Ta2W2Mo3 (C2/m), (110) surface, 8.7 Å film by DFT (PBEsol) => specific surface energy 3.54 J/m^2
(112̄0) SnPb₄S₂Te₃ surface (R3̄m), thickness t = 4.4 Å by DFT (r2SCAN) => mean distance to the closest neighbouring atom 2.854 angstrom, film thickness measured between the outermost atomic centers 2.502 angstrom, minimum interatomic distance 2.622 angstrom